DFT results

When PdAu2O4 in I41/a is calculated with r2SCAN, the formation enthalpy is -0.25 eV/atom.
We ran r2SCAN on Pt3Pa in P6_3/mmc, No. 194 and found that its formation enthalpy is -1.09 eV/atom.
When Ba7B16O31 in C2, No. 5 is calculated with r2SCAN, the formation enthalpy is -2.84 eV/atom.
We ran r2SCAN on YB2C2 in P4/mbm, No. 127 and found that its formation enthalpy is -0.53 eV/atom.
When RhLuH3 in Pm-3m, No. 221 is calculated with PBE, the formation enthalpy is -0.49 eV/atom.
When BeICl in I4_1/acd, No. 142 is calculated with r²SCAN+rVV10, the formation enthalpy is -1.17 eV/atom.
When TlNa2SbSe3 in P2_13, No. 198 is calculated with r²SCAN+rVV10, the formation enthalpy is -0.81 eV/atom.
When Ga2BeI4 in P2_1, No. 4 is calculated with r2SCAN, the formation enthalpy is -0.45 eV/atom.
When SnHgF6 in R-3, No. 148 is calculated with r2SCAN, the formation enthalpy is -2.30 eV/atom.
We ran PBEsol on InCsF4 in Amm2, No. 38 and found that its formation enthalpy is -2.65 eV/atom.
We ran LDA on MoRbO3F in Cm, No. 8 and found that its formation enthalpy is -2.51 eV/atom.
We ran r²SCAN+U on AlCoLi2O4 in R-3m, No. 166 and found that its formation enthalpy is -2.37 eV/atom.
When GeB4O7 in P2_12_12, No. 18 is calculated with r²SCAN+rVV10, the formation enthalpy is -2.29 eV/atom.
When AlNbO4 in I41md is calculated with r2SCAN, the formation enthalpy is -3.03 eV/atom.
When AcOBr in P4/nmm is calculated with r²SCAN+rVV10, the formation enthalpy is -3.35 eV/atom.
When Nb3Ga3Si2O13 in P-62m, No. 189 is calculated with r2SCAN, the formation enthalpy is -2.42 eV/atom.
We ran r²SCAN+D4 on Nb2NF7 in Ima2, No. 46 and found that its formation enthalpy is -2.97 eV/atom.
We ran r2SCAN on alpha′-Ag3In in Pm-3m and found that its formation enthalpy is -0.04 eV/atom.
We ran r2SCAN on SnBeAc2O6 in R-3, No. 148 and found that its formation enthalpy is -2.88 eV/atom.
We ran r2SCAN on PtLi8O6 in R-3, No. 148 and found that its formation enthalpy is -1.80 eV/atom.
When CoCu7Be8 in Pm-3m is calculated with r2SCAN, the formation enthalpy is -0.13 eV/atom.
We ran r²SCAN+D4 on LuLaCCl2 in P3m1, No. 156 and found that its formation enthalpy is -1.71 eV/atom.
We ran r2SCAN on ScTcB2 in I41md and found that its formation enthalpy is -0.69 eV/atom.
When SiNCl in Pca2_1, No. 29 is calculated with r²SCAN+D4, the formation enthalpy is -1.42 eV/atom.